First-principles data

BEEF-vdW gives WAl (#141) a density of states within about 0.2 eV of the Fermi level of 0.453 states/eV per atom.

HSE06 predicts that delafossite RhPdO2 (-0.8% [0001] uniaxial strain) has a density of states within about 0.2 eV of the Fermi level of 0.090 states/eV per atom.

LDA gives PdPtCu2O4 (#10) a density of states within about 0.2 eV of the Fermi level of 0.745 states/eV per atom.

LDA gives WCu7 (Fm-3m) a density of states within about 0.2 eV of the Fermi level of 1.039 states/eV per atom.

PBEsol predicts that YbIrIn5 (#123) has a density of states within about 0.2 eV of the Fermi level of 0.360 states/eV per atom.

rMS-RPBEl gives TaAg8 (#139) (6 GPa) a density of states within about 0.2 eV of the Fermi level of 0.384 states/eV per atom.

r²SCAN predicts that Fe5Ni3 (I4/mmm) has a density of states within about 0.2 eV of the Fermi level of 1.004 states/eV per atom, a spin polarisation near the Fermi level of -73.07 % and a largest spin moment on one atom of 3.083 μB.

WC gives Nb2Fe3Al (#123) a density of states within about 0.2 eV of the Fermi level of 0.705 states/eV per atom, a spin polarisation near the Fermi level of 61.66 %, a largest spin moment on one atom of 1.107 μB, a magnetocrystalline anisotropy (positive for an easy axis) of 0.004 meV/atom, a magnetocrystalline anisotropy per volume (positive for an easy axis) of 0.047 MJ/m³ and an orbital moment of the most magnetic element of 0.010 μB.

r²SCAN gives CuSn2Te3 (Immm) a density of states within about 0.2 eV of the Fermi level of 0.375 states/eV per atom.

r2SCAN+D3(BJ) gives 1T-MoSe2 (same cell size and shape as NbSe2) a density of states within about 0.2 eV of the Fermi level of 0.481 states/eV per atom and a mean Fermi velocity of 3.018 10⁵ m/s.

vdW-DF-C09 predicts that Sc4IrNi2Zn (#166) has a density of states within about 0.2 eV of the Fermi level of 0.626 states/eV per atom.

AM05 gives Y2ZnIn (Amm2) a density of states within about 0.2 eV of the Fermi level of 1.030 states/eV per atom and a mean Fermi velocity of 2.763 10⁵ m/s.

PBEsol gives Co6BSiGe (P-6) (spins ferromagnetic) a density of states within about 0.2 eV of the Fermi level of 1.067 states/eV per atom, a spin polarisation near the Fermi level of -44.25 % and a largest spin moment on one atom of 0.943 μB.

r2SCAN+rVV10 gives ScIrCoB2 (#119) a density of states within about 0.2 eV of the Fermi level of 0.422 states/eV per atom.

PBEsol predicts that Rb2Sc2Bi2Te (#139) (same cell size and shape as Rb2Sc2Bi2Se) has a density of states within about 0.2 eV of the Fermi level of 0.239 states/eV per atom.

PBEsol gives Mg2PdH4 (#139) a density of states within about 0.2 eV of the Fermi level of 0.120 states/eV per atom, a shear modulus (Hill average) of 44.05 GPa, a Young's modulus (Hill average) of 111.5 GPa, an elastic constant C11 of 129.9 GPa, an elastic constant C12 of 72.20 GPa and an elastic constant C13 of 30.12 GPa.

PBEsol gives Pd5Cu4 (#139) (under biaxial strain of -2% in the (100) plane) a density of states within about 0.2 eV of the Fermi level of 0.785 states/eV per atom, an energy relative to the unstrained cell of 9.242 meV/atom and a mean in-plane stress, positive in tension of -5.556 GPa.

HSE06 predicts that LaCuPb (P63mc) (-0.75% biaxial strain in the (10-10) plane) has a density of states within about 0.2 eV of the Fermi level of 0.138 states/eV per atom, an energy relative to the unstrained cell of 1.042 meV/atom and a mean in-plane stress, positive in tension of -0.870 GPa.

r2SCAN+rVV10 gives Co2CuAl3 (#123) (biaxially strained by +1.5% in the (100) plane, cell otherwise fixed) a density of states within about 0.2 eV of the Fermi level of 0.388 states/eV per atom, an energy relative to the unstrained cell of 6.295 meV/atom and a mean in-plane stress, positive in tension of 5.555 GPa.

MS-PBEl predicts that TiZrVTe6 (#8) (under biaxial strain of +0.8% in the (001) plane) has a density of states within about 0.2 eV of the Fermi level of 0.303 states/eV per atom, a spin polarisation near the Fermi level of 28.29 % and a largest spin moment on one atom of 1.763 μB.

HSE06 gives Rh5GaP (#123) a density of states within about 0.2 eV of the Fermi level of 0.406 states/eV per atom, a shear modulus (Hill average) of 97.24 GPa, a Young's modulus (Hill average) of 257.9 GPa, an elastic constant C11 of 348.2 GPa, an elastic constant C12 of 185.7 GPa and an elastic constant C13 of 202.1 GPa.

rVV10 predicts that Sc2OS2 (#129) has a density of states within about 0.2 eV of the Fermi level of 0.180 states/eV per atom, a shear modulus (Hill average) of 29.11 GPa, a Young's modulus (Hill average) of 78.74 GPa, an elastic constant C11 of 176.1 GPa, an elastic constant C12 of 62.54 GPa and an elastic constant C13 of 47.31 GPa.

optB88-vdW gives PbSiCSn (#25) a density of states within about 0.2 eV of the Fermi level of 0.288 states/eV per atom.

r2SCAN-L gives Nb2SnSe6 (#12) a density of states within about 0.2 eV of the Fermi level of 0.505 states/eV per atom.